According to r2SCAN meta-GGA, Co [Fm-3m] has a bulk modulus of 213 GPa. When Co (Fm-3m) is measured, the bulk modulus is 187 GPa (fcc). At the GGA-PBE level, an ultrathin sheet of indium monotelluride shows an ionization energy of 5.4 eV.